Computed values

amorphous InGaZnO4 of low density (5.24 g/cm³), Zn atom (bonded to 4 O; 3.35 Å from the defect) at an O vacancy (charge +2; the missing O was bonded to 1 In, 1 Ga and 1 Zn; nearest metals Zn at 2.2 Å, Ga at 3.0 Å, Zn at 3.4 Å, In at 3.4 Å and Zn at 3.4 Å) by r²SCAN (remark: not checked against measurements; a learned potential made the glass; the structure isn't a minimum in HSE06; includes a lasting rearrangement of the glass; without the cell's charged background, about 0.2 eV higher per unit of positive charge; with the core hole its sign may differ) → initial-state chemical shift of the Zn 1s binding energy from its mean in the defect-free film -0.18 eV, ΔE$_B$(Zn 1s, initial state) with respect to the same site in the defect-free cell -0.35 eV